* wurtzite aluminium nitride, Ni at the Al position, charge -2, spin 1/2, about Cs symmetry, nucleus: Al with 4 N at 1.82 to 1.91 Å, 3.17 Å from the atom with the most spin: HSE06 ²⁷Al C_Q -6.12 MHz, quadrupolar asymmetry parameter η_Q 0.18, Voronoi atomic spin population ρ 0.001 electrons